Ba₂SnRuO₆ (space group Fm3̄m) | PBEsol | N(E) within ~0.2 eV of EF: 0.449 states/eV per atom | spin polarization near the Fermi level: -89.98 % | VRH shear modulus G: 91.58 GPa | E_Hill: 229.9 GPa | stiffness matrix element C11: 299.0 GPa | stiffness matrix element C12: 85.07 GPa
HfWCoSi2 (space group I-4m2), -1.5% biaxial strain in the (001) plane | PBEsol | atomic volume: 14.5 Å³/atom